Simulation summary

Calculations on calcium on an indium site at an antiphase domain boundary lying on (110) in cubic InAs [F-43m, #216] (with an in-plane translation away from the ideal structure, q = -1) with HSE06 on r²SCAN geometries (remark: not checked against measurements; the reference site may not be converged) yield a segregation energy at the site closest to the fault plane (negative = bound) of 0.747 eV and a ΔE_seg (most favorable site near the fault, negative = segregation favored) of -0.141 eV.
With HSE06 on r²SCAN geometries, we obtain for an O atom (bonded to 1 In and 2 Ga at 1.85 to 2.11 Å) in a-InGaZnO (In:Ga:Zn = 2:2:1) (defect-free, melt-quenched sample 8) (remark: such values missed their lab check; a learned potential made the glass) a C_Q(¹⁷O) of 5.37 MHz.
Calculations on Ta at the Σ13 (431)[-111] symmetric tilt grain boundary in bcc Mo (one solute atom per 1.01 nm²) with RPBE (remark: only its sign in r2SCAN was checked against measurements) yield a solute-induced change in the work of separation per solute atom in the Rice-Wang model, solute staying where cleavage leaves it (negative = embrittling) of 0.23 eV.
Calculations on a dangling-bond center Ga2Al≡As• near the interface between Al2O3 and an As-terminated GaAs(001) substrate (1.0 Å into the GaAs from interface 2, the lower As-terminated (001) face of GaAs against Al2O3, total charge 0, reaction: As-H → bare As + H in a nearby bond) with r2SCAN (remark: one path at one site in one model; the bonds that change differ from those named; not checked against measurements) yield an activation energy of the forward reaction of 1.59 eV.
Calculations on the [011]-oriented step edge on the aluminum-terminated (100) face of cubic AlNi [Pm-3m, #221] (unreconstructed, one layer high, from the vicinal (5 -1 1) surface with terraces 10.1 Å wide, second lowest-energy edge termination in PBEsol at midway chemical potentials, whose least coordinated atom is Al with 6 neighbours, stoichiometric) with LDA on rescaled PBEsol geometries (remark: such dipoles came out smaller than the few measured ones) yield a step dipole moment per repeat unit (positive when it reduces the work function) of 0.059 D.
Calculations on the reaction Ru(PhEt)(chd)* → Ru(chd)* + PhEt* on Ru(0001) precovered with 10.1 H per nm² (1.59 nm² cell, PhEt: ethylbenzene, chd: 1,3-cyclohexadiene) with harmonic transition-state theory on RPBE//rev-vdW-DF2 (remark: the search may have missed a lower arrangement of the layer; the path may rise further; only an estimate, as no saddle converged; may be too fast, as any rise to the separated fragments isn't counted; the reactant is unbound in this method, so this means little) yield a log10(k_f/s⁻¹) at 200 °C of -2.8, a log10(k_f/s⁻¹) at 300 °C of -0.1 and a log10(k_f/s⁻¹) at 400 °C of 1.8.
Calculations on defect-free O site near the all-amorphous interface of HfO2 on InGaZnO4 (0.7 Å into the amorphous HfO2 from interface 2, total charge +1, reaction: O-H → H on another O, sought towards the channel's middle) with r²SCAN + harmonic transition-state theory (remark: one path at one site in one model; only H's modes are counted; no tunnelling; not checked against measurements) yield a k_H/k_D for the reverse reaction at 125 °C of 3.9 and a k_H/k_D for the reverse reaction at 400 °C of 2.4.
Calculations on the gas-phase dissociative electron attachment e⁻ + Rh(OMe)3 → Rh(OMe)2⁻ (rearranged) + OCH3 with r²SCAN-D4//ωB97X-D3(BJ) (remark: not checked against measurements) yield a thermochemical threshold at 0 K of 0.85 eV.
With r²SCAN-D4//ωB97X-D3(BJ), we obtain for the gas-phase electron-impact dissociative ionization e + WCl(OH) → WCl⁺ + OH + 2e (remark: not checked against measurements; a ground state's spin is unsure) a thermochemical threshold at 0 K of 12.63 eV.
With PBEsol + Kubo-Greenwood, we obtain for randomly placed Ru vacancies in RuAl [Pm-3m] (11.8 per 100 lattice sites, or 24% of the Ru sites, atoms at rest, averaged over directions) (remark: not checked against measurements) a ρ_res of 74.6 micro-ohm cm and a residual electrical resistivity normalized by defect concentration of 6.3 μΩ cm per % of sites.
With HSE06 (relaxed in HSE06), we obtain for N on O's site in amorphous In-Zn oxide (In:Zn = 2:1) (at an O site originally bonded to In at 2.07 Å, In at 2.15 Å, In at 2.23 Å, In at 2.52 Å) (remark: a learned potential made the glass; not checked against measurements, and a related check on crystals missed; one site in one model) an energy of reaction of ½N2 with the oxygen vacancy of charge 0 to give a filled site of charge -1 (Fermi level at the bottom of the conduction band, negative if energetically favourable) of 1.46 eV and an energy of reaction of ½N2 with the oxygen vacancy of charge +2 to give a filled site of charge -1 (Fermi level at the bottom of the conduction band, negative if energetically favourable) of 1.16 eV.
Calculations on the reaction chain-C6* → CCCCC* + C* on Al/Co-terminated CoAl(110) (chain-C6: a chain of bare carbon atoms) with harmonic transition-state theory on optB88-vdW//rev-vdW-DF2 (remark: the same calculation in rev-vdW-DF2 missed its lab check on barriers) yield a log10(k_f/s⁻¹) at 200 °C of -3.0, a log10(k_f/s⁻¹) at 300 °C of -0.3, a log10(k_f/s⁻¹) at 400 °C of 1.6 and a lg(k_rev/s⁻¹) at 300 °C, site-normalised, unit coverages of 2.3.
Calculations on B(i) in 4H-SiC (4H polytype, charge +2, spin 1/2, about C3v symmetry, nucleus: B with 3 C at 1.66 to 1.67 Å and 3 Si at 2.15 Å, part of the defect and with the most spin) with HSE06 yield a boron-11 quadrupole coupling constant (QCC) of -0.43 MHz, an asymmetry parameter of the electric-field-gradient (EFG) tensor of 0.00, a Voronoi spin population of the atom of 0.431 electrons, a site-projected net spin of s character (PAW sphere) of 0.055 electrons and a site-projected net spin of p character (PAW sphere) of 0.218 electrons.
With PBEsol, we obtain for Pca2₁ Hf0.5Zr0.5O2 with 3.12% Co on cation sites, compensated by vacancies on 1.56% of O sites (zero external stress, one special quasi-random Zr16Hf15CoO63 cell, domain-wall-free switching with interchange of the spacer and polar layers) (remark: the same calculation in r2SCAN+rVV10 missed its lab check; real films switch at far lower fields) a forward-switching intrinsic E_c, from the steepest gradient of the energy–polarization path of 11.4 MV/cm and a homogeneous-switching coercive field from the path's steepest slope, backward of 10.0 MV/cm.
With ωB97M-V//ωB97X-D3(BJ), we obtain for gas-phase dissociative attachment (e + TeH(SH) → SH⁻ + TeH) (remark: not checked against measurements) a thermochemical threshold at 0 K of -0.18 eV.
Calculations on the reaction LaCl3(g) + e⁻ → LaCl2⁻(g) + Cl(g) with CCSD(T)//ωB97X-D3(BJ) (remark: not checked against measurements) yield a thermochemical threshold at 0 K of 3.81 eV.
With PBEsol ΔSCF on r²SCAN+rVV10 geometries, we obtain for a surface F atom (bonded to 2 Al; 2.4 Å below the adsorbate-free surface's top heavy atom) beside reacted BCl3 (split into BCl2 (on O) and Cl (on Al)) on Al2O3 (amorphous, 7.2 surface F per nm²) (adsorption density 0.90 nm⁻²) (remark: its lab check passed, but had no case like this; one small patch, and a learned potential made the glass; the surface is metastable, as it has a lower form; other products may be lower) a F 1s BE (vs. E_vac of the adsorbate-free surface, one-point calibration to experiment) of 692.85 eV.
With r2SCAN, we obtain for an In atom (bonded to 6 O; 3.75 Å from the defect) at an O vacancy (charge +2; the missing O was bonded to 3 In and 1 Ga; nearest metals In at 2.2 Å, In at 2.4 Å, Ga at 2.6 Å, In at 2.8 Å and In at 3.8 Å) in a-InGaZnO (In:Ga:Zn = 4:1:1) (remark: such values missed their lab check, which had only other elements; a learned potential made the glass) a C_Q(¹¹⁵In) of 267 MHz and an EFG tensor asymmetry of 0.26.
With HSE06, we obtain for the P(Si)-H(i) complex in alpha-quartz SiO2 [P3221, #154] (charge +1, spin 1/2, about C1 symmetry, nucleus: O with 2 Si at 1.61 to 1.63 Å, 2.85 Å from the atom with the most spin) (remark: this charge is never the stable one) a site-projected net spin of p character (PAW sphere) of 0.008 electrons.
Calculations on barium-doped ZrO2, monoclinic P21/c polymorph, 6.25% cation-site substitution, 3.12% of O sites vacant as compensation (epitaxially strained to the (001) plane of the polar phase at 0% biaxial strain, in its own lowest-energy orientation, single Zr30Ba2O62 SQS) with r²SCAN+rVV10 yield a monoclinic β angle of 98.0 deg, a volume per cation site of 35.24 Å3 and an average in-plane stress (positive = tensile, negative = compressive) of -0.6 GPa.
With harmonic transition-state theory on optB88-vdW//rev-vdW-DF2, we obtain for the reaction TiCpCl3* → Ti(cyclo[CCHCHCHCH])Cl3* + H* on Si-terminated C54-TiSi2(111) (remark: the same calculation in rev-vdW-DF2 missed its lab check on barriers) a log10(k_f/s⁻¹) at 200 °C of 3.1, a log10(k_f/s⁻¹) at 300 °C of 4.8, a log10(k_f/s⁻¹) at 400 °C of 5.9, a lg(k_rev/s⁻¹) at 300 °C, site-normalised, unit coverages of 3.6 and a log10 of the reactive uptake coefficient per gas-surface collision at T = 300 °C of -6.4.
With HSE06 on r²SCAN+rVV10 geometries, we obtain for wurtzite Zn0.67Mg0.33O with uncompensated vacancies on 2.08% of the O sites (stress-free, one quasi-random Zn32Mg16O47 cell) (remark: this method missed its lab check) a calculated VBM–CBM gap (counting any defect levels) of 2.9 eV.
Calculations on a single gas-phase pair of neutral B and Na atoms (lowest electronic state identified) with scalar-relativistic r²SCAN yield an energy of the highest occupied orbital at an internuclear distance of 0.6 Å of -3.86 eV, an energy of the highest occupied orbital at an internuclear distance of 0.7 Å of -3.61 eV, an energy of the highest occupied orbital at an internuclear distance of 0.8 Å of -3.83 eV, an energy of the highest occupied orbital at an internuclear distance of 0.9 Å of -4.06 eV, an energy of the highest occupied orbital at an internuclear distance of 1 Å of -4.22 eV and an energy of the highest occupied orbital at an internuclear distance of 1.1 Å of -4.25 eV.
Calculations on As on Ge's site in diamond-cubic Ge [Fd-3m] (at the measured lattice, charge +1, atom: Ge with 3 Ge at 2.45 to 2.46 Å and 1 As at 2.49 Å, 2.5 Å from the defect) with r2SCAN yield a ground-state Bader charge of Ge of 0.11 e and a Δq_Bader(Ge) relative to the pristine bulk of 0.11 e.
Calculations on the gas-phase electron-impact dissociative ionization LuI + e⁻ → I⁺ + Lu + 2e⁻ with B2GP-PLYP-D3(BJ)//ωB97X-D3(BJ) (remark: not checked against measurements; includes a large, rough spin-orbit shift; an atom's spin-orbit lowering may be too small) yield a thermochemical threshold at 0 K of 14.49 eV.
With ωB97M-V//r²SCAN+rVV10, we obtain for the reaction Y* + F* + HCl(g) → YCl* + HF(g) at a top Y atom (originally bonded to 3 O and 3 F) on fluorinated (111) surface of cubic bixbyite Y2O3, 3.1 F atoms/nm² (surface area of 1.94 nm² per cell) (remark: not checked against measurements) a reaction energy for uptake of the ligand of -0.02 eV.
With r²SCAN+rVV10, we obtain for one CH4 molecule in organosilicate glass (SiCOH) with CH3/Si = 2/3 (Si27C18O45H54 model) (at the bottleneck of one simulation cell, centered 1.4 Å from the nearest atom of the unperturbed glass, shortest guest–host contact H···H 2.01 Å) (remark: not checked against measurements; the glass is a bond-switching model; what the saddle joins is unconfirmed; the barrier is only a lower bound for its path; one of the path's saddles is unconfirmed, so the barrier may be too low; a lower path may be missing) a permeation activation energy E_P (maximum along the most favorable pathway through the glass, measured from the free gas) of 0.39 eV, a percolation barrier for diffusion through the glass, measured from the deepest site of 0.65 eV and a ΔE_ZPE for the barrier to permeation of 0.08 eV.
With ωB97X-D3(BJ), we obtain for the transition state of the gas-phase reaction Hf(N(CH3)2)3Cp + SiH3NHSiH3 → Hf(N(SiH3)2)(N(CH3)2)2Cp + HN(CH3)2 (singlet path; second reactant: a molecular model of an imide bridge; surface modeled: silicon nitride) a distance between the Hf and N atoms of the bond being broken of 2.23 Å, a Mayer bond index of the breaking Hf···N bond of 0.64, a distance between the H and N atoms of the bond being broken of 1.20 Å, a Mayer bond index of the breaking H···N bond of 0.51, a forming Hf–N bond length of 2.51 Å and a MBO of the forming Hf–N bond of 0.36.
Calculations on a Zn atom (bonded to 4 O; 3.82 Å from the defect) at an O vacancy holding two H (charge 0; as two H on metals; the missing O was bonded to 2 In and 1 Ga; nearest metals In at 1.8 Å, Ga at 1.8 Å, In at 2.3 Å, Ga at 3.1 Å and Ga at 3.2 Å) in a-InGaZnO (In:Ga:Zn = 1:3:2) with LAK on r²SCAN geometries (remark: such values missed their lab check; a learned potential made the glass) yield a ⁶⁷Zn NQCC (C_Q) of 22.3 MHz.
With r²SCAN+rVV10//rev-vdW-DF2, we obtain for the reaction ZnCl* → Zn* + Cl* on Cu(111) (remark: the same calculation in rev-vdW-DF2 missed its lab check) a barrier height from the adsorbed reactant to the transition state of 0.24 eV.
With r2SCAN, we obtain for a freestanding nanowire (growth direction [100], diameter 0.78 nm) of tetragonal NbP [I41md, #109] (10 atoms/cell, cell formula Nb5P5, 300 K, I ∥ wire axis, site-projected within atomic spheres) a G_undercoordinated/G_total (ballistic) of 92.0 %.
With HSE06 ΔSCF on r²SCAN+rVV10 geometries, we obtain for an O atom (bonded to O and 2 Hf of the surface) of adsorbed atomic O on OH-terminated amorphous HfO2 (6.7 OH nm⁻²) (adsorption density 0.84 nm⁻²) (remark: not checked against measurements; one small patch, and a learned potential made the glass; a bond of the surface opens; less sure, as electrons probably drifted into a level that the hole pulls down) an O 1s CLS relative to O coordinated to 2 H in an isolated H2O molecule of -3.37 eV.